First-principles data

formula  symmetry  functional  remark  mean electron mass [electron masses]
KBrCl₂  R3̄m, rhombohedral  WC  -  1.05
Cd6TeS4Se  Cm  r²SCAN  -  0.13
KScTi₂O₆  Imm2, orthorhombic  HSE  doubtful  1.33
La₂MoWN₆  Pm, monoclinic  BEEF-vdW  doubtful: this method may have relaxed the cell to another structure than the given one  0.41
MgCdZnO₃  Imm2, orthorhombic  rev-vdW-DF2  -  0.19
CsRb₂InBr₃Cl  Pm, monoclinic  r²SCAN  -  0.70
TlNbO₄  P2/c, monoclinic  r²SCAN  -  0.88
NbRuAs  F4̄3m, cubic  r²SCAN  -  0.30